Simulation summary

hexagonal IrPd<sub>3</sub> (P-6m2), at p = 2 GPa; GGA-PBE; calculated band-gap energy 0.00 eV